Calculated properties

Calculations on the (Ga$_{\mathrm{Zr}}$–F$_{\mathrm{O}}$) defect complex in baddeleyite (zirconia) (charge -1, spin 1/2, on the O site with 3 Zr at a mean 2.09 Å, about C1 symmetry, nucleus: O with 1 Ga at 1.92 Å and 2 Zr at 2.01 to 2.11 Å, 1.92 Å from the atom with the most spin) with HSE06 (remark: this charge is never the stable one) yield a ¹⁷O A$_{iso}$ of -64.1 MHz, an A$_{dip}$(¹⁷O) (A∥ = A$_{iso}$ + 2A_dip) of -6.89 MHz, an oxygen-17 quadrupole coupling constant (QCC) of -1.90 MHz, a η of 0.28, a Voronoi spin population of the atom of 0.049 electrons and an integrated s spin density inside the atomic PAW sphere of 0.007 electrons.

Calculations on a C atom (bonded to 3 H and N; C-N 1.44 Å; one of 6 alike) of intact adsorbed Zr(NMe2)4 on F–Si(100)(2×1) with one Si–F bond per dimer atom (at a coverage of 0.85/nm²) with HSE06 ΔSCF on r²SCAN+rVV10 geometries (remark: its lab check passed, but had no case like this; at best metastable, as a reacted form is lower) yield a C 1s binding energy (referenced to the vacuum level of the adsorbate-free surface, calibrated to one measured line) of 291.53 eV.

Calculations on the (Vac$_{\mathrm{Ga}}$–S$_{\mathrm{N}}$) defect complex in wurtzite gallium nitride (P6$_{3}$mc, #186) (charge state 0, total spin 1, approximate point group C1) with HSE06 yield a total spin population on the Ga atoms of -0.01 electrons, a total spin population on the N atoms of 1.96 electrons and a total spin population on the S atoms of 0.06 electrons.

Calculations on CH$_{3}$N(CH$_{2}$)CH$_{2}$* → CH$_{3}$N(CH)CH$_{2}$* + H* on the Al-terminated NiAl(100) surface with harmonic transition-state theory on rev-vdW-DF2 (remark: this method missed its lab check on barriers) yield a log10 of the forward rate constant in s⁻¹ at 200 °C of 2.7, a log10 of the forward rate constant in s⁻¹ at 300 °C of 4.7, a log10 of the forward rate constant in s⁻¹ at 400 °C of 6.1 and a base-10 logarithm of the per-site reverse rate constant in s⁻¹ at 300 °C and unit coverages of 3.1.

Calculations on Co_i in amorphous Si$_{4}$O$_{5}$N$_{2}$ (charge q = -1, E$_{F}$ − E$_{VBM}$ = E$_{g}$/2, mean of the per-cell minimum-energy sites) with r²SCAN+rVV10 on r²SCAN geometries (remark: not checked against measurements; a learned potential made the glass) yield an E$_{sol}$ vs. bulk Co of 2.74 eV and an E$_{sol}$ (ref. free Co atom) of -2.15 eV.

Calculations on the (101)[010] symmetric tilt grain boundary in C11b MoSi2 (pulled along its normal at 0 K with the lateral lattice held, 30-site bicrystal 3.2 Å across at its narrowest with boundaries 15 Å apart, 450 eV cutoff) with r²SCAN yield an average of the two in-plane normal stresses at the normal-stress maximum, tension positive of 10.5 GPa and an in-plane shear stress on the boundary at peak normal stress of 0.0 GPa.

With rev-vdW-DF2 on r²SCAN+rVV10 geometries, we obtain for the reaction Se-Se + HF → Se-F + H-Se of one molecule with one Se-Se bond in As$_{2}$Se$_{3}$ in non-crystalline form (single 2.35 Å Se–Se bond, a low-TS choice, attacked Se linked to 1 Se and 1 As, leaving Se linked to 1 Se and 1 As at an angle of 92° to the bond) (remark: the same calculation in r2SCAN+rVV10 missed its lab check on reaction energies; a learned potential made the glass; the attacked bond doesn't fully break) a ΔE$_{rxn}$ (vs. free molecule + empty glass, negative = favourable) of 0.95 eV.

With r²SCAN+rVV10, we obtain for a single Ca atom adsorbed on a free-standing 1H-MoS$_{2}$ monolayer containing one substitutional Nb at one Mo site (at its final position after adsorption) (remark: the spin state depends on the k-mesh) a Hirshfeld moment on Ca of 0.00 Bohr magnetons and a total magnetisation of 1 Bohr magnetons.

With r²SCAN+rVV10//rev-vdW-DF2, we obtain for the reaction CH3CH(CH3)OH* → CH3C(CH3)OH* + H* on Ir(111) precovered with 1.9 (Cp) per nm² (1.61 nm² cell) (remark: the same calculation in rev-vdW-DF2 missed its lab check on clean surfaces' barriers; the layer has a lower arrangement that the search missed) an activation energy (E$_{a}$) relative to the adsorbed reactant state of 0.80 eV.

With r²SCAN+rVV10, we obtain for antipolar orthorhombic HfO$_{2}$ (space group Pbca) in which yttrium substitutes for 6.25% of the cations and hydrogen for 3.12% of the anions (0 GPa, Hf$_{30}$Y$_{2}$O$_{62}$H$_{2}$ quasirandom supercell, single configuration) a H effective coordination number of 3.0 and an average bond length of H of 2.146 angstrom.

With r²SCAN molecular dynamics, we obtain for one impact of a neutral 25 eV Ar atom on initially bare W(110), after adding 7.1 Cl per nm² (incident along the normal, aimed at a point 0.1 Å from the highest atom, which is Cl, on a line that passes 0.08 Å from Cl 1.9 Å above the top and 1.30 Å from W 0.1 Å below the top, slab at 0 K, depths below the host's highest atom, negative above it) (remark: one trajectory, not a mean) a slab kinetic energy at 233.1 fs of 11.84 eV and a slab kinetic energy at 440.7 fs of 6.86 eV.

With rev-vdW-DF2, we obtain for an ordered monolayer of the amine C6H7N (R-NH2 → RNH2*, R = phenyl) on unpassivated (10-10) face of wurtzite ZnO (coverage 2.39 molecules nm⁻², 2 per surface cell) a ⟨N$_{bonds}$⟩ (molecule–surface) of 1 per molecule and a mean N_ads–Zn_surf bond length of 2.12 angstrom.